r2SCAN predicts that Tl2AgSbSe4 [I-42m] has a net magnetic moment μ of 0.00 μB per atom.
r2SCAN predicts that Mn3NTe [Pm-3m] has a crystal density of 6.73 g cm⁻³, an energy above the lowest-energy combination of other phases of 214 meV per atom, an E_coh of 3.67 eV atom⁻¹ and a DOS(EF) of 0.58 per eV per atom.
r2SCAN predicts that AgBrF4 [I4/mcm] has a crystal density of 4.82 g cm⁻³, an energy above the lowest-energy combination of other phases of 19 meV per atom and an E_coh of 2.34 eV atom⁻¹.
r2SCAN predicts that thorium titanium nitride (ThTi2N4) [P2_1] has a crystal density of 6.91 g cm⁻³, an energy above the lowest-energy combination of other phases of 38 meV per atom and an E_coh of 6.64 eV atom⁻¹.